Computed values

DFT-LDA run on Sc2Se2Te (space group R-3m) finished: electron band mass = 0.74 m₀
PBE+D3(BJ) run on MgSn2ZnO4 (space group P4/nmm), at 4 GPa finished: electron band mass = 0.57 m₀
DFT-LDA run on CdO3P (space group R3), uniaxially strained by +2.4% along [0001], zero transverse strain (remark: doubtful) finished: electron band mass = 0.96 m₀
DFT (PBEsol) run on I3Y, 2D sheet finished: electron band mass = 1.35 m₀
revPBE run on GeS, 2D sheet, under an in-plane biaxial strain of -1.2% (remark: doubtful) finished: electron band mass = 0.46 m₀
GLLB-SC run on B6N5P (space group Cm), (001) in-plane biaxial strain of +2.4% finished: electron band mass = 0.51 m₀
SCAN run on defect chalcopyrite Ga2HgS4, +2% strain applied along the [001] axis finished: electron band mass = 0.21 m₀
DFT (PBE) run on SnSi4C5 (space group R3m), +1% biaxial strain in the (0001) plane finished: electron band mass = 0.38 m₀